Simulation summary

* nickel titanium nitride NiTiN2 (No. 141): r2SCAN smallest principal value of the conduction-band effective mass tensor 1.44 m_0, m*e along the heaviest axis 5.21 m_0, electron effective mass for density of states calculations 2.28 m_0, energy separation to the next conduction band at the CBM 0.17 eV, minimum energy separation to the next conduction band for states near the CBM 0.11 eV, mh* along the lightest direction 0.53 m_0
* rubidium indium oxide Rb2In4O7 (No. 162): r2SCAN smallest principal value of the conduction-band effective mass tensor 0.27 m_0, m*e along the heaviest axis 0.32 m_0, electron effective mass for density of states calculations 0.28 m_0, energy separation to the next conduction band at the CBM 3.38 eV, minimum energy separation to the next conduction band for states near the CBM 3.19 eV, mh* along the lightest direction 2.96 m_0
* actinium oxychloride (No. 129): r2SCAN+rVV10 smallest principal value of the conduction-band effective mass tensor 0.45 m_0, m*e along the heaviest axis 0.75 m_0, electron effective mass for density of states calculations 0.53 m_0, energy separation to the next conduction band at the CBM 0.96 eV, minimum energy separation to the next conduction band for states near the CBM 0.96 eV, mh* along the lightest direction 1.74 m_0